Simulation summary

HSE gives interstitial O near the interface of a-SiO$_2$ on a-InGaZnO$_4$ (interface model 2) (0.4 Å into the amorphous SiO2 from interface 2, bonded to 2 O at charge +2, bonded to 1 Si + 2 Zn at charge -2) (remark: one site in one model) a total spin moment in charge state +1 of 1 μ_B, a d$_{min}$ of the O atom (bond to O, q = +1) of 1.307 Å, an IAO charge on the oxygen atom (q = +1) of -0.24 e and a largest Hirshfeld atomic magnetic moment, on O, in charge state +1 of 0.58 μ_B.
HSE gives an O vacancy near the interface of SiO2 on Ge(001) (0.5 Å into the amorphous SiO2 from interface 1, total charge +1, reaction: Si-H-Ge → Si-Ge + H on a nearby anion) (remark: one path at one site in one model; the products have a lower arrangement; not checked against measurements) a reverse energy barrier of 1.86 eV and an energy difference between final and initial states, E$_f$ − E$_i$ of -0.15 eV.